Within HSE06 on r²SCAN geometries, an O atom (bonded to 3 In; 3.24 Å from the defect) at an O vacancy holding two H (charge 0; as two H on metals; the missing O was bonded to 2 In and 2 Zn; nearest metals Zn at 2.0 Å, In at 2.1 Å, In at 2.2 Å, Zn at 2.5 Å and Zn at 3.4 Å) in amorphous phase of In-Ga-Zn-O with 2:1:1 cation stoichiometry (remark: such values missed their lab check; a learned potential made the glass) is found to have a NQCC C_Q for ¹⁷O of 5.25 MHz.

Within r²SCAN-D4//ωB97X-D3(BJ), dissociative electron attachment to gas-phase AlClBr2 yielding AlClBr⁻ + Br (remark: not checked against measurements) is found to have a 0 K thermochemical threshold energy of 1.99 eV.

gas-phase dissociative attachment (e + W(CO)4(PH3) → CO + W(CO)3(PH3)⁻) was studied in ωB97M-V//ωB97X-D3(BJ) (remark: not checked against measurements), where its 0 K thermochemical threshold energy equals 0.44 eV.

Within HSE06 ΔSCF on r²SCAN+rVV10 geometries, an F atom (bonded to Nb; accepting an H bond from O; one of 4 alike) of intact adsorbed NbF5 on α-cristobalite SiO2(101) with 4.9 single silanols per nm² (coverage 0.61 per nm²) (remark: not checked against measurements) is found to have an E_B(F 1s) − E_B(F 1s of gaseous NbF5, site bonded to Nb at 1.87 Å) of -0.99 eV.